Calculated properties

4H-SiC, (B_Si–C_Si) defect complex, 4H polytype, charge 0, spin 1/2, on the quasi-cubic site of Si and the quasi-cubic site of Si, about C1 symmetry, nucleus: C with 4 C at 1.57 to 1.67 Å, part of the defect, 1.57 Å from the atom with the most spin; HSE06; smallest-magnitude principal component of the carbon-13 HFC tensor -22.6 MHz; A(¹³C) principal value (second largest in magnitude) -24.0 MHz; A(¹³C) principal value (largest in magnitude) -25.0 MHz; core-polarization contribution to the ¹³C isotropic hyperfine coupling constant 2.65 MHz